Relaxed structures from a DFT study of Cr on Al's site in AlAs (F-43m)

They can include metastable forms and reference structures, such as a clean host or a free molecule. Learned potentials proposed many of the starting structures, and made any amorphous part.

A periodic cell (Al107As108Cr, charge -1, net moment 4 μB), relaxed in HSE06:
216
Lattice="0 0 17.0359 0 17.0361 0 -17.0361 0 0" pbc="T T T"
Al -11.385 0 0
Al -5.651 0 0
Cr 0 0 0
Al -14.232 2.835 0.032
Al -8.518 2.832 0
Al -11.355 5.678 0.003
Al 0 5.676 0
Al -14.195 8.518 0
Al -8.518 8.518 0
Al -2.842 8.518 0
Al -5.681 11.358 0.003
Al 0 11.36 0
Al -8.518 14.204 0
Al -2.804 14.201 0.032
As -9.947 1.416 1.416
As -4.22 1.413 1.413
As -12.775 4.266 1.417
As -7.093 4.25 1.419
As -1.419 4.265 1.425
As -15.615 7.1 1.42
As -9.932 7.097 1.42
As -4.265 7.101 1.42
As -12.771 9.936 1.42
As -7.104 9.94 1.42
As -1.421 9.937 1.42
As -15.617 12.771 1.425
As -9.944 12.786 1.419
As -4.261 12.771 1.417
As -12.816 15.623 1.413
As -7.09 15.62 1.416
As -15.643 1.482 1.482
As -1.393 15.554 1.482
Al -14.232 0.032 2.835
Al -8.518 0 2.832
Al -11.366 2.838 2.838
Al -5.656 2.825 2.825
Al -14.195 5.68 2.842
Al -8.514 5.671 2.837
Al -2.839 5.679 2.835
Al -11.353 8.517 2.838
Al -5.684 8.519 2.838
Al 0 8.518 2.84
Al -14.197 11.357 2.835
Al -8.522 11.365 2.837
Al -2.842 11.356 2.842
Al -11.38 14.211 2.825
Al -5.671 14.198 2.838
Al -2.804 17.004 2.835
Al -17.026 2.876 2.876
Al -0.011 14.16 2.876
As -12.775 1.417 4.265
As -7.093 1.419 4.25
As -1.419 1.425 4.265
As -15.613 4.294 4.294
As -9.938 4.256 4.256
As -4.258 4.257 4.257
As -12.771 7.1 4.26
As -7.101 7.096 4.258
As -1.423 7.101 4.261
As -15.613 9.935 4.261
As -9.936 9.94 4.258
As -4.265 9.936 4.26
As -1.423 12.742 4.294
As -12.779 12.779 4.257
As -7.099 12.78 4.256
As -15.617 15.611 4.265
As -9.944 15.617 4.25
As -4.261 15.619 4.265
Al -11.355 0.003 5.678
Al 0 0 5.676
Al -14.195 2.843 5.68
Al -8.514 2.837 5.671
Al -2.839 2.835 5.679
Al -11.354 5.677 5.677
Al -5.679 5.675 5.675
Al -0.002 5.697 5.697
Al -14.193 8.518 5.678
Al -8.518 8.518 5.677
Al -2.844 8.518 5.678
Al -17.034 11.339 5.697
Al -11.358 11.361 5.675
Al -5.682 11.359 5.677
Al -14.197 14.202 5.679
Al -8.522 14.199 5.671
Al -2.842 14.194 5.68
Al -5.681 17.033 5.678
As -15.615 1.42 7.1
As -9.932 1.42 7.097
As -4.265 1.42 7.1
As -12.771 4.26 7.1
As -7.101 4.258 7.096
As -1.423 4.261 7.101
As -15.611 7.107 7.107
As -9.937 7.098 7.098
As -4.263 7.097 7.097
As -12.773 9.939 7.097
As -7.1 9.938 7.098
As -1.425 9.929 7.107
As -15.613 12.775 7.101
As -9.936 12.778 7.096
As -4.265 12.776 7.1
As -12.771 15.616 7.1
As -7.104 15.616 7.097
As -1.421 15.616 7.1
Al -14.195 0 8.518
Al -8.518 0 8.518
Al -2.842 0 8.518
Al -11.353 2.839 8.517
Al -5.684 2.839 8.519
Al 0 2.84 8.518
Al -14.193 5.678 8.518
Al -8.518 5.677 8.518
Al -2.844 5.678 8.518
Al -11.356 8.518 8.518
Al -5.68 8.518 8.518
Al 0 8.518 8.518
Al -14.193 11.358 8.518
Al -8.518 11.359 8.518
Al -2.844 11.358 8.518
Al -11.353 14.198 8.519
Al -5.684 14.198 8.517
Al 0 14.196 8.518
As -12.771 1.42 9.935
As -7.104 1.42 9.939
As -1.421 1.42 9.936
As -15.613 4.261 9.935
As -9.936 4.258 9.94
As -4.265 4.26 9.936
As -12.773 7.097 9.939
As -7.1 7.098 9.938
As -1.425 7.107 9.929
As -15.611 9.929 9.929
As -9.937 9.938 9.938
As -4.263 9.939 9.939
As -12.771 12.777 9.936
As -7.101 12.778 9.94
As -1.423 12.775 9.935
As -15.615 15.616 9.936
As -9.932 15.616 9.939
As -4.265 15.616 9.935
Al -17.034 5.697 11.339
Al -0.002 11.34 11.339
Al -5.681 0.003 11.358
Al 0 0 11.36
Al -14.197 2.835 11.357
Al -8.522 2.837 11.365
Al -2.842 2.843 11.356
Al -11.358 5.675 11.361
Al -5.682 5.677 11.359
Al -14.193 8.518 11.358
Al -8.518 8.518 11.359
Al -2.844 8.518 11.358
Al -11.354 11.359 11.359
Al -5.679 11.361 11.361
Al -14.195 14.194 11.356
Al -8.514 14.2 11.365
Al -2.839 14.201 11.357
Al -11.355 17.033 11.358
As -1.423 4.294 12.742
As -15.613 12.743 12.742
As -15.617 1.425 12.771
As -9.944 1.419 12.786
As -4.261 1.417 12.77
As -12.779 4.258 12.779
As -7.099 4.256 12.78
As -15.613 7.101 12.775
As -9.936 7.096 12.778
As -4.265 7.1 12.776
As -12.771 9.936 12.776
As -7.101 9.94 12.778
As -1.423 9.935 12.775
As -9.938 12.78 12.78
As -4.258 12.779 12.779
As -12.776 15.619 12.771
As -7.093 15.617 12.786
As -1.419 15.611 12.771
Al -8.518 0 14.204
Al -2.804 0.032 14.201
Al -11.38 2.825 14.211
Al -5.671 2.838 14.198
Al -0.011 2.876 14.16
Al -14.197 5.679 14.201
Al -8.522 5.671 14.199
Al -2.842 5.68 14.193
Al -11.353 8.519 14.197
Al -5.684 8.517 14.197
Al 0 8.518 14.196
Al -14.195 11.356 14.193
Al -8.514 11.365 14.199
Al -2.839 11.357 14.201
Al -17.026 14.16 14.16
Al -11.366 14.198 14.198
Al -5.656 14.211 14.211
Al -14.232 17.004 14.201
As -12.816 1.414 15.623
As -7.09 1.416 15.62
As -1.393 1.482 15.554
As -15.617 4.265 15.611
As -9.944 4.25 15.617
As -4.261 4.266 15.619
As -12.771 7.101 15.616
As -7.104 7.097 15.616
As -1.421 7.1 15.616
As -15.615 9.937 15.616
As -9.932 9.94 15.616
As -4.265 9.936 15.616
As -12.775 12.771 15.619
As -7.093 12.786 15.617
As -1.419 12.771 15.611
As -15.644 15.554 15.554
As -9.947 15.621 15.62
As -4.22 15.623 15.623
Al -2.804 2.835 17.004
Al -5.681 5.678 17.033
Al -11.355 11.358 17.033
Al -14.232 14.201 17.004

A periodic cell (Al107As108Cr, net moment 3 μB), relaxed in HSE06:
216
Lattice="0 0 17.0359 0 17.0361 0 -17.0361 0 0" pbc="T T T"
Al -11.353 -0.001 0.005
Cr -0.001 0.122 0
Al -14.191 2.823 0.023
Al -8.518 2.841 0
Al -11.356 5.681 0.002
Al 0 5.664 0
Al -14.2 8.516 0.001
Al -8.518 8.523 0
Al -2.836 8.516 -0.001
Al -11.364 11.362 0.002
Al 0 11.364 0
Al -14.203 14.219 0.016
Al -8.518 14.194 0
As -9.934 1.421 1.422
As -4.263 1.418 1.413
As -1.411 4.227 1.411
As -12.771 4.261 1.426
As -7.098 4.261 1.418
As -15.619 7.091 1.418
As -9.935 7.102 1.42
As -4.251 7.091 1.418
As -12.779 9.936 1.42
As -7.09 9.938 1.417
As -1.417 9.939 1.417
As -15.614 12.78 1.422
As -9.933 12.771 1.421
As -4.249 12.79 1.411
As -12.761 15.614 1.434
As -7.1 15.615 1.418
As -1.391 15.641 1.39
As -15.533 1.382 1.502
Al -8.516 -0.001 2.841
Al -2.828 0.01 2.827
Al -17.013 2.823 2.845
Al -11.348 2.842 2.846
Al -5.678 2.839 2.836
Al -14.194 5.679 2.842
Al -8.514 5.683 2.839
Al -2.829 5.661 2.829
Al -11.356 8.52 2.84
Al -5.67 8.516 2.835
Al 0.001 8.516 2.836
Al -14.196 11.358 2.84
Al -8.511 11.354 2.839
Al -2.833 11.366 2.832
Al -17.021 14.219 2.832
Al -11.346 14.188 2.845
Al -5.674 14.199 2.834
Al -14.13 17.026 2.905
As -1.411 12.79 4.248
As -4.249 15.619 4.249
As -12.735 1.429 4.301
As -7.097 1.42 4.258
As -1.413 1.418 4.262
As -15.61 4.261 4.265
As -9.931 4.265 4.262
As -4.256 4.256 4.256
As -12.776 7.101 4.26
As -7.093 7.102 4.257
As -1.418 7.091 4.251
As -15.616 9.936 4.257
As -9.935 9.938 4.259
As -4.252 9.942 4.252
As -12.774 12.774 4.262
As -7.092 12.777 4.256
As -15.602 15.614 4.275
As -9.931 15.613 4.264
Al -17.031 -0.001 5.683
Al -5.673 0.001 5.673
Al -14.19 2.842 5.688
Al -8.514 2.841 5.679
Al -2.836 2.839 5.677
Al -17.034 5.681 5.68
Al -11.356 5.681 5.68
Al -5.675 5.679 5.674
Al -14.196 8.52 5.68
Al -8.515 8.518 5.678
Al -2.836 8.516 5.669
Al -17.034 11.362 5.672
Al -11.355 11.355 5.681
Al -5.675 11.355 5.674
Al -14.191 14.188 5.69
Al -8.512 14.193 5.678
Al -2.835 14.199 5.674
Al -11.334 17.031 5.702
As -15.614 1.421 7.102
As -9.927 1.425 7.109
As -4.258 1.42 7.096
As -12.775 4.265 7.105
As -7.096 4.263 7.096
As -1.419 4.261 7.097
As -15.616 7.102 7.101
As -9.937 7.101 7.099
As -4.257 7.102 7.092
As -12.777 9.938 7.101
As -7.097 9.939 7.096
As -1.418 9.938 7.089
As -15.616 12.771 7.103
As -9.936 12.777 7.1
As -4.256 12.777 7.092
As -12.773 15.613 7.105
As -7.095 15.616 7.094
As -1.418 15.615 7.099
Al -14.196 -0.001 8.52
Al -2.841 -0.001 8.516
Al -11.357 2.841 8.522
Al -5.68 2.841 8.513
Al 0 2.841 8.518
Al -14.197 5.683 8.522
Al -8.518 5.68 8.518
Al -2.839 5.683 8.513
Al -11.358 8.518 8.521
Al -5.679 8.518 8.515
Al 0 8.523 8.518
Al -14.197 11.354 8.525
Al -8.518 11.356 8.518
Al -2.839 11.354 8.511
Al -11.358 14.193 8.524
Al -5.679 14.193 8.512
Al 0 14.194 8.518
Al -8.518 17.033 8.518
As -12.779 1.42 9.939
As -7.11 1.425 9.926
As -1.423 1.421 9.934
As -15.618 4.261 9.938
As -9.94 4.263 9.94
As -4.262 4.265 9.93
As -12.779 7.102 9.943
As -7.1 7.101 9.936
As -1.42 7.102 9.935
As -15.619 9.938 9.946
As -9.94 9.939 9.939
As -4.26 9.938 9.934
As -12.781 12.777 9.944
As -7.1 12.777 9.936
As -1.421 12.771 9.932
As -15.618 15.615 9.937
As -9.942 15.616 9.941
As -4.264 15.613 9.931
Al -2.847 2.842 11.348
Al -2.845 14.188 11.346
Al -5.703 17.031 11.333
Al -11.363 0.001 11.363
Al -0.006 -0.001 11.352
Al -14.2 2.839 11.358
Al -8.523 2.841 11.356
Al -11.362 5.679 11.361
Al -5.681 5.681 11.355
Al -0.003 5.681 11.356
Al -14.201 8.516 11.366
Al -8.521 8.518 11.358
Al -2.84 8.52 11.356
Al -11.362 11.355 11.361
Al -5.682 11.355 11.354
Al -0.003 11.362 11.364
Al -14.202 14.199 11.362
Al -8.524 14.193 11.357
As -4.302 1.428 12.734
As -15.623 1.418 12.773
As -9.94 1.42 12.778
As -12.781 4.256 12.78
As -7.106 4.265 12.774
As -1.426 4.261 12.77
As -15.619 7.091 12.785
As -9.944 7.102 12.779
As -4.261 7.1 12.775
As -12.785 9.942 12.784
As -7.102 9.938 12.776
As -1.42 9.936 12.779
As -15.625 12.79 12.787
As -9.945 12.777 12.78
As -4.262 12.774 12.774
As -12.788 15.619 12.787
As -7.106 15.613 12.772
As -1.434 15.614 12.76
Al -2.906 17.025 14.13
Al -14.209 0.01 14.208
Al -8.52 -0.001 14.195
Al -11.358 2.839 14.2
Al -5.688 2.842 14.189
Al -0.023 2.823 14.19
Al -14.207 5.661 14.207
Al -8.523 5.683 14.197
Al -2.842 5.679 14.194
Al -11.367 8.516 14.2
Al -5.68 8.52 14.196
Al -0.001 8.516 14.2
Al -14.204 11.366 14.203
Al -8.525 11.354 14.197
Al -2.841 11.358 14.195
Al -11.362 14.199 14.201
Al -5.69 14.188 14.191
Al -0.016 14.219 14.203
As -1.504 1.382 15.533
As -12.774 1.418 15.622
As -7.102 1.421 15.613
As -15.626 4.227 15.625
As -9.939 4.261 15.617
As -4.266 4.261 15.61
As -12.785 7.091 15.618
As -7.101 7.102 15.615
As -1.418 7.091 15.618
As -15.619 9.939 15.619
As -9.947 9.938 15.618
As -4.257 9.936 15.616
As -12.788 12.79 15.625
As -7.104 12.771 15.615
As -1.423 12.78 15.613
As -15.646 15.641 15.646
As -9.937 15.615 15.618
As -4.276 15.614 15.601
Al -5.684 -0.001 17.03
Al -2.846 2.823 17.013
Al -5.68 5.681 17.033
Al -5.672 11.361 17.033
Al -2.834 14.218 17.02

A periodic cell (Al107As108Cr, charge +1, net moment 2 μB), relaxed in HSE06:
216
Lattice="0 0 17.0359 0 17.0361 0 -17.0361 0 0" pbc="T T T"
Al -11.346 0 0
Al -5.69 0 0
Cr 0 0.001 0
Al -8.518 2.841 0
Al -2.851 2.851 0.028
Al -5.678 5.678 0.004
Al 0 5.69 0
Al -14.195 8.518 0
Al -8.518 8.518 0
Al -2.841 8.518 0
Al 0 11.346 0
Al -11.358 11.358 0.004
Al -14.186 14.186 0.028
Al -8.518 14.195 0
As -15.621 1.415 1.415
As -9.935 1.42 1.42
As -4.27 1.421 1.421
As -12.782 4.254 1.422
As -7.1 4.26 1.42
As -1.421 4.27 1.421
As -15.616 7.101 1.42
As -9.94 7.096 1.419
As -4.26 7.1 1.42
As -12.776 9.936 1.42
As -7.096 9.94 1.419
As -1.42 9.935 1.42
As -15.615 12.766 1.421
As -9.936 12.776 1.42
As -4.254 12.782 1.422
As -12.766 15.615 1.421
As -7.101 15.616 1.42
As -1.415 15.622 1.415
Al -8.518 0 2.841
Al -11.354 2.838 2.838
Al -5.687 2.846 2.846
Al -14.198 5.682 2.838
Al -8.519 5.68 2.84
Al -2.846 5.687 2.846
Al -11.356 8.517 2.84
Al -5.68 8.519 2.84
Al 0 8.518 2.841
Al -14.19 11.349 2.846
Al -8.517 11.356 2.84
Al -2.838 11.354 2.838
Al -11.349 14.19 2.846
Al -5.682 14.198 2.838
Al -2.851 0.028 2.851
Al -0.028 2.851 2.851
Al -17.008 14.186 2.85
Al -14.186 17.008 2.85
As -12.782 1.422 4.254
As -7.1 1.42 4.26
As -1.421 1.421 4.27
As -15.614 4.254 4.254
As -9.939 4.258 4.258
As -4.26 4.26 4.26
As -12.778 7.097 4.258
As -7.099 7.099 4.259
As -1.42 7.1 4.26
As -15.617 9.936 4.26
As -9.937 9.937 4.259
As -4.258 9.939 4.258
As -12.776 12.776 4.26
As -7.097 12.778 4.258
As -1.422 12.782 4.254
As -15.615 15.615 4.27
As -9.936 15.616 4.26
As -4.254 15.614 4.254
Al -5.678 0.004 5.678
Al 0 0 5.69
Al -14.198 2.838 5.682
Al -8.519 2.84 5.68
Al -2.846 2.846 5.687
Al -11.357 5.679 5.679
Al -5.681 5.681 5.681
Al -0.004 5.678 5.678
Al -14.196 8.517 5.68
Al -8.518 8.518 5.68
Al -2.84 8.519 5.68
Al -17.032 11.358 5.678
Al -11.355 11.355 5.681
Al -5.679 11.357 5.679
Al -14.19 14.19 5.687
Al -8.517 14.196 5.68
Al -2.838 14.198 5.682
Al -11.358 17.032 5.678
As -15.616 1.42 7.101
As -9.94 1.419 7.096
As -4.26 1.42 7.1
As -12.778 4.258 7.097
As -7.099 4.259 7.099
As -1.42 4.26 7.1
As -15.617 7.096 7.096
As -9.938 7.098 7.098
As -4.259 7.099 7.099
As -12.777 9.937 7.099
As -7.098 9.938 7.098
As -1.419 9.94 7.096
As -15.617 12.776 7.1
As -9.937 12.777 7.099
As -4.258 12.778 7.097
As -12.776 15.616 7.1
As -7.096 15.617 7.096
As -1.42 15.616 7.101
Al -14.195 0 8.518
Al -8.518 0 8.518
Al -2.841 0 8.518
Al -11.356 2.84 8.517
Al -5.68 2.84 8.519
Al 0 2.841 8.518
Al -14.196 5.68 8.517
Al -8.518 5.68 8.518
Al -2.84 5.68 8.519
Al -11.356 8.518 8.518
Al -5.68 8.518 8.518
Al 0 8.518 8.518
Al -14.196 11.356 8.519
Al -8.518 11.356 8.518
Al -2.84 11.356 8.517
Al -11.356 14.196 8.519
Al -5.68 14.196 8.517
Al 0 14.195 8.518
As -12.776 1.42 9.936
As -7.096 1.419 9.94
As -1.42 1.42 9.935
As -15.616 4.26 9.936
As -9.937 4.259 9.937
As -4.258 4.258 9.939
As -12.777 7.099 9.937
As -7.098 7.098 9.938
As -1.419 7.096 9.94
As -15.617 9.94 9.94
As -9.938 9.938 9.938
As -4.259 9.937 9.937
As -12.778 12.778 9.939
As -7.099 12.777 9.937
As -1.42 12.776 9.936
As -15.616 15.616 9.935
As -9.94 15.617 9.94
As -4.26 15.616 9.936
Al 0 0 11.346
Al -14.19 2.846 11.349
Al -2.846 14.19 11.349
Al -11.358 0.004 11.358
Al -8.517 2.84 11.356
Al -2.838 2.838 11.354
Al -17.032 5.678 11.358
Al -11.355 5.681 11.355
Al -5.679 5.679 11.357
Al -14.196 8.519 11.356
Al -8.518 8.518 11.356
Al -2.84 8.517 11.356
Al -11.357 11.357 11.357
Al -5.681 11.355 11.355
Al -0.004 11.358 11.358
Al -14.198 14.198 11.354
Al -8.519 14.196 11.356
Al -5.678 17.032 11.358
As -15.615 1.421 12.766
As -9.936 1.42 12.776
As -4.254 1.422 12.782
As -12.776 4.26 12.776
As -7.097 4.258 12.778
As -1.422 4.254 12.782
As -15.616 7.1 12.776
As -9.937 7.099 12.777
As -4.258 7.097 12.778
As -12.778 9.939 12.778
As -7.099 9.937 12.777
As -1.42 9.936 12.776
As -15.614 12.782 12.782
As -9.939 12.778 12.778
As -4.26 12.776 12.776
As -12.782 15.614 12.782
As -7.1 15.616 12.776
As -1.421 15.615 12.766
Al -14.186 0.028 14.185
Al -8.518 0 14.195
Al -11.349 2.846 14.19
Al -5.682 2.838 14.198
Al -17.008 2.851 14.185
Al -14.19 5.687 14.19
Al -8.517 5.68 14.196
Al -2.838 5.682 14.198
Al -11.356 8.519 14.196
Al -5.68 8.517 14.196
Al 0 8.518 14.195
Al -2.846 11.349 14.19
Al -14.198 11.354 14.198
Al -8.519 11.356 14.196
Al -11.354 14.198 14.198
Al -5.687 14.19 14.19
Al -0.028 14.186 14.185
Al -2.851 17.008 14.185
As -12.766 1.421 15.615
As -7.101 1.42 15.616
As -1.415 1.415 15.621
As -15.615 4.27 15.615
As -9.936 4.26 15.616
As -4.254 4.254 15.614
As -12.776 7.1 15.616
As -7.096 7.096 15.617
As -1.42 7.101 15.616
As -15.616 9.935 15.616
As -9.94 9.94 15.617
As -4.26 9.936 15.616
As -12.782 12.782 15.614
As -7.1 12.776 15.616
As -1.421 12.766 15.615
As -15.621 15.622 15.621
As -9.935 15.616 15.616
As -4.27 15.615 15.615
Al -14.186 2.851 17.008
Al -11.358 5.678 17.032
Al -5.678 11.358 17.032
Al -2.851 14.186 17.008

A periodic cell (Al107As108Cr, charge +1, net moment 2 μB), relaxed in HSE06:
216
Lattice="0 0 17.0359 0 17.0361 0 -17.0361 0 0" pbc="T T T"
Al -11.346 0 0
Al -5.69 0 0
Cr 0 0 0
Al -8.518 2.842 0
Al -2.85 2.851 0.028
Al -5.678 5.678 0.004
Al 0 5.69 0
Al -14.195 8.518 0
Al -8.518 8.518 0
Al -2.841 8.518 0
Al 0 11.346 0
Al -11.358 11.358 0.004
Al -14.185 14.186 0.027
Al -8.518 14.195 0
As -15.621 1.415 1.414
As -9.935 1.42 1.42
As -4.27 1.421 1.421
As -12.782 4.255 1.422
As -7.1 4.26 1.419
As -1.421 4.271 1.42
As -15.616 7.101 1.42
As -9.94 7.097 1.419
As -4.26 7.1 1.419
As -12.776 9.936 1.419
As -7.096 9.94 1.419
As -1.42 9.935 1.42
As -15.615 12.766 1.42
As -9.936 12.776 1.419
As -4.254 12.782 1.422
As -12.766 15.616 1.42
As -7.101 15.616 1.42
As -1.415 15.622 1.414
Al -8.518 0 2.841
Al -11.354 2.838 2.837
Al -5.687 2.846 2.846
Al -14.198 5.682 2.837
Al -8.519 5.68 2.84
Al -2.846 5.687 2.846
Al -11.356 8.517 2.84
Al -5.68 8.519 2.84
Al 0 8.518 2.841
Al -14.19 11.349 2.846
Al -8.517 11.356 2.84
Al -2.838 11.355 2.837
Al -11.349 14.19 2.846
Al -5.682 14.199 2.837
Al -2.85 0.028 2.85
Al -0.028 2.851 2.85
Al -17.008 14.186 2.85
Al -14.185 17.008 2.85
As -12.782 1.422 4.254
As -7.1 1.42 4.26
As -1.421 1.421 4.27
As -15.614 4.255 4.254
As -9.939 4.259 4.258
As -4.26 4.261 4.26
As -12.778 7.097 4.258
As -7.099 7.099 4.259
As -1.419 7.1 4.26
As -15.616 9.936 4.26
As -9.937 9.937 4.259
As -4.258 9.939 4.258
As -12.776 12.776 4.26
As -7.097 12.778 4.258
As -1.422 12.782 4.254
As -15.615 15.616 4.27
As -9.936 15.617 4.26
As -4.254 15.614 4.254
Al -5.678 0.004 5.678
Al 0 0 5.69
Al -14.198 2.838 5.681
Al -8.519 2.841 5.68
Al -2.846 2.846 5.687
Al -11.357 5.679 5.679
Al -5.681 5.681 5.681
Al -0.004 5.678 5.678
Al -14.196 8.517 5.68
Al -8.518 8.518 5.679
Al -2.84 8.519 5.68
Al -17.032 11.358 5.678
Al -11.355 11.355 5.681
Al -5.679 11.357 5.679
Al -14.19 14.19 5.687
Al -8.517 14.196 5.68
Al -2.838 14.199 5.681
Al -11.358 17.032 5.678
As -15.616 1.42 7.101
As -9.94 1.419 7.096
As -4.26 1.42 7.1
As -12.778 4.259 7.097
As -7.099 4.259 7.099
As -1.419 4.26 7.1
As -15.617 7.097 7.096
As -9.938 7.098 7.098
As -4.259 7.099 7.099
As -12.777 9.937 7.099
As -7.098 9.938 7.098
As -1.419 9.94 7.096
As -15.616 12.776 7.1
As -9.937 12.777 7.099
As -4.258 12.778 7.097
As -12.776 15.617 7.1
As -7.096 15.617 7.096
As -1.42 15.616 7.101
Al -14.195 0 8.518
Al -8.518 0 8.518
Al -2.841 0 8.518
Al -11.356 2.84 8.517
Al -5.68 2.841 8.519
Al 0 2.842 8.518
Al -14.196 5.68 8.517
Al -8.518 5.68 8.518
Al -2.84 5.68 8.519
Al -11.356 8.518 8.518
Al -5.68 8.518 8.518
Al 0 8.518 8.518
Al -14.196 11.356 8.519
Al -8.518 11.357 8.518
Al -2.84 11.356 8.517
Al -11.356 14.196 8.519
Al -5.68 14.196 8.517
Al 0 14.195 8.518
As -12.776 1.42 9.936
As -7.096 1.419 9.939
As -1.42 1.42 9.935
As -15.616 4.26 9.936
As -9.937 4.259 9.937
As -4.258 4.259 9.939
As -12.777 7.099 9.937
As -7.098 7.098 9.938
As -1.419 7.097 9.939
As -15.617 9.94 9.939
As -9.938 9.938 9.938
As -4.259 9.937 9.937
As -12.778 12.778 9.939
As -7.099 12.777 9.937
As -1.419 12.776 9.936
As -15.616 15.616 9.935
As -9.94 15.617 9.939
As -4.26 15.617 9.936
Al 0 0 11.346
Al -14.19 2.846 11.349
Al -2.846 14.19 11.349
Al -11.358 0.004 11.358
Al -8.517 2.84 11.356
Al -2.838 2.838 11.354
Al -17.032 5.678 11.358
Al -11.355 5.681 11.355
Al -5.679 5.679 11.357
Al -14.196 8.519 11.356
Al -8.518 8.518 11.356
Al -2.84 8.517 11.356
Al -11.357 11.357 11.357
Al -5.681 11.355 11.355
Al -0.004 11.358 11.358
Al -14.198 14.199 11.354
Al -8.519 14.196 11.356
Al -5.678 17.032 11.358
As -15.615 1.421 12.765
As -9.936 1.42 12.776
As -4.254 1.422 12.781
As -12.776 4.261 12.775
As -7.097 4.259 12.777
As -1.422 4.255 12.781
As -15.616 7.1 12.776
As -9.937 7.099 12.777
As -4.258 7.097 12.777
As -12.778 9.939 12.777
As -7.099 9.937 12.777
As -1.42 9.936 12.776
As -15.614 12.782 12.781
As -9.939 12.778 12.777
As -4.26 12.776 12.775
As -12.782 15.614 12.781
As -7.1 15.617 12.776
As -1.421 15.616 12.765
Al -14.185 0.028 14.185
Al -8.518 0 14.194
Al -11.349 2.846 14.189
Al -5.682 2.838 14.198
Al -17.008 2.851 14.185
Al -14.19 5.687 14.189
Al -8.517 5.68 14.195
Al -2.838 5.682 14.198
Al -11.356 8.519 14.195
Al -5.68 8.517 14.195
Al 0 8.518 14.194
Al -2.846 11.349 14.189
Al -14.198 11.355 14.198
Al -8.519 11.356 14.195
Al -11.354 14.199 14.198
Al -5.687 14.19 14.19
Al -0.028 14.186 14.185
Al -2.851 17.008 14.185
As -12.766 1.421 15.615
As -7.101 1.42 15.615
As -1.415 1.415 15.621
As -15.615 4.271 15.615
As -9.936 4.26 15.616
As -4.254 4.255 15.614
As -12.776 7.1 15.616
As -7.096 7.097 15.616
As -1.42 7.101 15.615
As -15.616 9.935 15.616
As -9.94 9.94 15.616
As -4.26 9.936 15.616
As -12.782 12.782 15.614
As -7.1 12.776 15.616
As -1.421 12.766 15.615
As -15.621 15.622 15.621
As -9.935 15.616 15.615
As -4.27 15.616 15.615
Al -14.185 2.851 17.008
Al -11.358 5.678 17.032
Al -5.678 11.358 17.032
Al -2.85 14.186 17.008
